Formula, Symmetry, Theory, Result
Pd9CuZn2, P4/mmm, r²SCAN-L, density of states within about 0.4 eV of the Fermi energy 0.845 states/eV per atom
As2 P1 Pd6 Sn3 Sr3, Fmm2, PBEsol, density of states within about 0.4 eV of the Fermi energy 0.456 states/eV per atom; ΔE_mix vs. I4mm SrPd2SnP and I4mm SrPd2SnAs -3.453 meV atom⁻¹